crystal	space group	method	formation energy [eV/atom]	experiment
dilead silicate (Pb2SiO4)	C2/c	DFT (r2SCAN)	-2.1	Pb2SiO4 (phase not stated): formation enthalpy = -1309 kJ/mol (crystalline state)